First-principles data

| crystal | symmetry | system | method | remark | result |
|---|---|---|---|---|---|
| Ni12In2AlGa | I4/mmm | - | BEEF-vdW | - | density of states within about 0.4 eV of the Fermi level 0.970 states/eV per atom; spin polarisation near the Fermi level -29.04 %; largest spin moment on one atom 0.340 μB |
| Mo₂S₆Ti | Cm, monoclinic | substitutional vanadium on the molybdenum site (site 2 of 2), 1 in 6 | rVV10 | - | substitution energy -0.1 eV |
| MgCu2SiS4 | Pmn21 | Pd substituting for Si, 1 in 4 | PBEsol+DMFT | - | largest lasting moment of a d shell in the paramagnet 0.060 μB; largest instantaneous moment of a d shell 0.806 μB |
| Sn₄Ti₇ | R3̄m, rhombohedral | (101̄1) face, 9.5 Å film | r2SCAN+D3(BJ)-ATM | - | density of states within about 0.2 eV of the Fermi level 0.993 states/eV per atom |
| B₂Ir₃Sc | P6/mmm, hexagonal | - | DFT (r2SCAN) | doubtful: the cell's symmetry or starting geometry may have kept it from a lower structure | lattice constant a 5.420 Å; lattice constant c 3.036 Å |
| HfMoN₆Zr₄ | Pm, monoclinic | neutral vacancy on the nitrogen sublattice (next to 1 Hf and 5 Zr), 24-atom cell, from the pure elements | MACE-MPA-0 (machine-learned potential) | - | formation energy 2.9 eV |
| VCrB2 | Amm2 | Ti substituting for V, 1 in 7 | r2SCAN+SOC | - | density of states within about 0.4 eV of the Fermi level 0.475 states/eV per atom |
| MoNb₆ | C2/m, monoclinic | (100) face, 5.1 Å film | DFT (LDA) | - | density of states within about 0.2 eV of the Fermi level 1.357 states/eV per atom |
| AlBa₃Bi₄Sc | Cm, monoclinic | - | DFT-PBEsol | - | calculated band gap 0.0 eV |
| NTiV₂ | P4/nmm, tetragonal | substitutional manganese on the titanium site, 1 in 8 | DFT (r2SCAN) | doubtful | lattice constant a 3.024 Å; lattice constant c 10.25 Å; mean distance from the doped site to its 5 nearest neighbours 2.165 Å; change in volume per atom 0.795 % |
| BRh₂ | Pnnm, orthorhombic | - | OFR2 | doubtful: it includes the strain energy of another functional's geometry | formation energy -0.3 eV per atom |
| Ag₂GaS₄Sr | - | (100) film, about 10 Å thick (on the ordered crystal's own axes), with Te for the outermost S | DFT (r2SCAN) | - | work function 5.9 eV |